SiOCH model surface of methylated a-SiO2 (2.8 Si-CH3/nm², 1.4 OH/nm²), hydridodimethylaluminium adsorbed, 10 Pa gas pressure, 1.45 nm² cell by transition-state theory on HSE06-D3(BJ)//r2SCAN+rVV10 (remark: not checked against measurements; one patch of a glass that a learned potential made; the slab may have a lower form) -> lg θeq for molecular adsorption at 250 °C, with no reactions considered -3.2
bare Ru(0001), RuO4 adsorbed on a full inhibitor layer of isopropanol (bound by iPrOH → C3H7O* + ½ H2; 3.8 per nm²), 1.57 nm² cell, gas at 10 Pa by transition-state theory on r2SCAN+rVV10 (remark: not checked against measurements; the inhibitors move aside, over an unknown barrier; with estimated vibrations) -> lg θeq for molecular adsorption at 250 °C, with no reactions considered 0.0